formula & symmetry & case & method & remark & result \\
\hline
(001) Cd3O2Cl2 surface & P21/c, #14 & film thickness 14.9 Å & HSE06 & - & CBM depth below vacuum 4.06 eV \\
Ti5Ge3N & P63/mcm & C substituting for N, 1 in 4 & PBEsol & - & electronic density of states near the Fermi level (within about 0.4 eV) 0.579 states/eV per atom \\
Al5CuIr4 & P4/mmm, #123 & Au_Cu defect, substitution level 1/4 & HSE06 & - & substitutional energy 0.11 eV \\
AgTi3S6 & P-31c, #163 & - & HSE06 & - & electronic density of states near the Fermi level (within about 0.4 eV) 0.330 states/eV per atom \\
Sr2La4Sn3O2 & I4/mmm & - & PBEsol & - & C44 20.91 GPa; ν (Hill average) 0.282; longitudinal wave speed c_L in a polycrystal 3.942 km s⁻¹; v_t (polycrystal) 2.172 km s⁻¹; Debye characteristic temperature from elastic data 235.0 K \\
MnNaK2Cl6 & I4/m, #87 & - & PBEsol+DMFT & - & largest screened d-shell local moment in the paramagnetic phase 4.051 μ_B; maximum instantaneous local moment of a d shell 4.137 μ_B \\
ordered Mg0.25Zn0.75WO4 & P2, #3 & neutral Zn_W defect (site 1 of 3), cell size N_atoms = 24 & r2SCAN & - & net μ_spin per cell 4 μ_B; largest single-site spin moment (m_max) 0.931 μ_B \\
ZrSe2Br2 & P-1, #2 & sheet, 1-layer & r²SCAN+D3(BJ) & - & valence band maximum below the vacuum level 6.13 eV \\
(110) WTi2 surface & I4/mmm, #139 & film thickness 13.5 Å & v2-sregTM & - & work function 4.68 eV \\
Al4NiPt2 & R-3m, #166 & - & PBEsol & - & ΔH_f -0.88 eV atom⁻¹ \\
IrFr3F6 & Fm-3m, #225 & neutral V_Ir defect, cell size N_atoms = 40 & DD-r²SCANH & - & net μ_spin per cell 3 μ_B; largest single-site spin moment (m_max) 0.834 μ_B \\
ScCuSnS3 & P21/m & Pb substituting for Cu, 1 in 6 & MACE-MPA-0 (machine-learned potential) & doubtful: a label or description may not fit the structure that was computed & substitutional energy 1.29 eV \\
(110) PtFeTi2Sb2 surface & I-42d, #122 & film thickness 8.5 Å & PBEsol & - & CBM depth below vacuum 4.18 eV \\
SnTi2NbS8 & C2, #5 & sheet, 1-layer & rev-vdW-DF2 & - & electronic density of states near the Fermi level (within about 0.2 eV) 0.352 states/eV per atom \\
SnScSr & - & (100) film, thickness t ≈ 7 Å (ordered-cell indices) & HSE06 & - & electronic density of states near the Fermi level (within about 0.2 eV) 1.137 states/eV per atom \\
ReZrSe4 & - & Bi_Re defect in a sheet, substitution level 1/6 & HSEsol & - & electronic density of states near the Fermi level (within about 0.4 eV) 0.248 states/eV per atom \\